Calculated properties

HSE06 predicts that Ba2 Ce1 Mn1 O5 in No. 14 has an average altermagnetic splitting ⟨ΔE⟩ from HSE06 of 0.004 eV.

diffusion Monte Carlo on cohesion (with LDA's fixed nodes) predicts that C1 N2 O2 Y2 in No. 194 has a DMC cohesive energy of 6.88 eV per atom.

r2SCAN predicts that the (111) surface of Mn2CoB2 in Cmmm has a work function Φ of 4.83 eV.

r2SCAN predicts that Ca1 Rh1 in No. 221 has a bulk modulus B of 77 GPa.

r²SCAN+rVV10 predicts that Ga2 Mg1 S2 Se2 in No. 166 has a cell volume per atom of 22.5 Å³/atom.

r2SCAN predicts that Ag1 Ga2 I1 Te3 in No. 8 has an enthalpy of formation of -0.39 eV per atom.

r2SCAN gives Co6 Cr1 Ga5 in No. 65 a cell volume per atom of 11.7 Å³/atom.

r2SCAN predicts that a (310)-oriented Co1 Fe7 surface in No. 229 has a specific surface energy of 2.59 J/m2.